An ordered monolayer of the sulfonic acid C4H10O3S (R-SO3H → RSO3* + H*, R = butyl, H* on a surface anion) on bare monoclinic HfO2(-111) was studied in BEEF-vdW on rev-vdW-DF2 geometries (remark: this kind of calculation missed its lab check), where its most favorable packing density by energy per molecule (2.29 or 4.58) equals 2.29 molecules/nm².